## the reaction Ti(CH3CH(CH3)O)4* + H* → Ti(CH3CH(CH3)O)3* + CH3CH(CH3)OH* on Si-terminated C54-TiSi2(111)
rev-vdW-DF2 results
remark: the saddle is only one stage's, and another may be higher; DFT didn't follow the whole path
Ti-O bond length in the transition state (breaking bond): 1.95 Å
O-H separation at the saddle point for the nascent bond: 1.43 Å
magnitude of the imaginary frequency at the transition state in the rigid-slab approximation: 1105 cm^-1
q_ads(TS), net Bader charge: -0.46 e
ZPVE correction to the forward barrier height: -0.09 eV

## reaction Ti(CH3CH(CH3)O)* + H* → Ti* + CH3CH(CH3)OH* on Al-terminated γ-TiAl(110)
rev-vdW-DF2 results
remark: the saddle is only one stage's, and another may be higher; DFT didn't follow the whole path
Ti-O bond length in the transition state (breaking bond): 3.45 Å
O-H separation at the saddle point for the nascent bond: 0.99 Å
magnitude of the imaginary frequency at the transition state in the rigid-slab approximation: 59 cm^-1
q_ads(TS), net Bader charge: 0.42 e
ZPVE correction to the forward barrier height: 0.10 eV

## the reaction Ti(CH3CH(CH3)O)(NH)* + H* → Ti(NH)* + CH3CH(CH3)OH* on N/Ti-terminated TiN(100)
rev-vdW-DF2 results
remark: the saddle is only one stage's, and another may be higher; DFT didn't follow the whole path
Ti-O bond length in the transition state (breaking bond): 3.39 Å
O-H separation at the saddle point for the nascent bond: 0.98 Å
magnitude of the imaginary frequency at the transition state in the rigid-slab approximation: 94 cm^-1
q_ads(TS), net Bader charge: -0.08 e
ZPVE correction to the forward barrier height: 0.11 eV